First-principles data

CsRbCaCl<sub>4</sub>, thin (100)-oriented layer, roughly 8 Å in thickness, outermost Ca sites occupied by Ba by HSEsol -> calculated E<sub>g</sub> (direct) 5.701 eV
ZrNiGa (space group P-62m, no. 189), Y-for-Zr substitution, 1 of 9 replaced by DFT-r2SCAN -> lattice parameter a 6.912 Å, c-axis length 3.425 Å, average distance from the impurity site to the 11 nearest atoms 2.928 Å, change in average atomic volume 1.321 %